- Au2Ni (I4/mmm), (110) surface, 4.0 Å thin film: PBEsol mean distance to the nearest neighbour 2.544 Å, distance between the film's outermost nuclei 2.123 Å, shortest distance between two atoms 2.544 Å